Simulation summary

- HfO2:Sr,W (6.25 and 6.25 cat%, respectively) in the monoclinic P21/c phase, zero pressure, one Hf28Sr2W2O64 SQS: r²SCAN+rVV10 average AIM (Bader) charge of Sr 1.58 e, average AIM (Bader) charge of Hf 2.72 e, average AIM (Bader) charge of W 3.13 e, average AIM (Bader) charge of O -1.34 e